Calculated properties

Within DFT-PBEsol, V (Im-3m) (at 2.5 GPa) is found to have a density of states within about 0.2 eV of the Fermi level of 1.690 states/eV per atom, a mean Fermi velocity of 4.149 10⁵ m/s and a melting point of 2262 K. Measurements on V (Im-3m) at ambient pressure find a melting point of 2190 K.
HfZr2CN2 (I4mm) was studied in DFT-r2SCAN, where its density of states within about 0.2 eV of the Fermi level equals 0.241 states/eV per atom.
Ga$_3$B$_2$P$_3$Sb$_2$ (R3m) (4 GPa) was studied in r2SCAN+D4, where its density of states within about 0.2 eV of the Fermi level equals 0.103 states/eV per atom.
Within DFT-PBEsol, TiSn$_2$ (I4/mcm) is found to have a density of states within about 0.2 eV of the Fermi level of 0.786 states/eV per atom.
FePtNi$_6$ (P4/mmm) was studied in DFT-r2SCAN, where its density of states within about 0.2 eV of the Fermi level equals 0.986 states/eV per atom, its spin polarisation near the Fermi level equals -67.70 % and its largest spin moment on one atom equals 3.090 μB.
Within DFT (LDA), ReWSe$_2$Te$_2$ (P$\bar{6}$m2) is found to have a density of states within about 0.2 eV of the Fermi level of 0.438 states/eV per atom.
TiNb$_2$N$_3$ (Immm) (-1% [001] uniaxial strain) was studied in DFT-PBE, where its density of states within about 0.2 eV of the Fermi level equals 0.457 states/eV per atom, its energy relative to the unstrained cell equals 1.126 meV/atom and its uniaxial stress, positive in tension equals -3.307 GPa.
Within DFT-PBE, K$_2$ZrWO$_6$ (P4/mmm) (12 GPa) is found to have a density of states within about 0.2 eV of the Fermi level of 0.103 states/eV per atom.